Calculated properties

gaseous RhCp(CO)(OH2), name: aqua(carbonyl)(cyclopentadienyl)rhodium / binary-encounter-Bethe (BEB) theory on G0W0 levels//ωB97X-D3(BJ) (remark: not checked against measurements) / electron-impact ionization rate constant (Maxwellian EEDF, Te = 2 eV): 2.1e-15 m³/s / electron-impact ionization rate constant (Maxwellian EEDF, Te = 3 eV): 1e-14 m³/s / electron-impact ionization rate constant (Maxwellian EEDF, Te = 5 eV): 4.8e-14 m³/s / electron-impact ionization rate constant (Maxwellian EEDF, Te = 10 eV): 2e-13 m³/s
gaseous AlH3(NMe3), name: trihydrido(trimethylamine)aluminium / binary-encounter-Bethe (BEB) theory on G0W0 levels//ωB97X-D3(BJ) (remark: not checked against measurements) / electron-impact ionization rate constant (Maxwellian EEDF, Te = 2 eV): 4.3e-16 m³/s / electron-impact ionization rate constant (Maxwellian EEDF, Te = 3 eV): 3.5e-15 m³/s / electron-impact ionization rate constant (Maxwellian EEDF, Te = 5 eV): 2.2e-14 m³/s / electron-impact ionization rate constant (Maxwellian EEDF, Te = 10 eV): 1.1e-13 m³/s
gaseous FeCl2, name: iron dichloride / binary-encounter-Bethe (BEB) theory on Hartree-Fock orbitals with an ωB97M-V threshold (remark: not checked against measurements) / electron-impact ionization rate constant (Maxwellian EEDF, Te = 2 eV): 1.4e-16 m³/s / electron-impact ionization rate constant (Maxwellian EEDF, Te = 3 eV): 1.5e-15 m³/s / electron-impact ionization rate constant (Maxwellian EEDF, Te = 5 eV): 1.1e-14 m³/s
gaseous AlBr3(py), name: tribromo(pyridine)aluminium / binary-encounter-Bethe (BEB) theory on G0W0 levels//ωB97X-D3(BJ) (remark: not checked against measurements) / electron-impact ionization rate constant (Maxwellian EEDF, Te = 2 eV): 9.6e-16 m³/s / electron-impact ionization rate constant (Maxwellian EEDF, Te = 3 eV): 7.6e-15 m³/s / electron-impact ionization rate constant (Maxwellian EEDF, Te = 5 eV): 4.6e-14 m³/s / electron-impact ionization rate constant (Maxwellian EEDF, Te = 10 eV): 2.2e-13 m³/s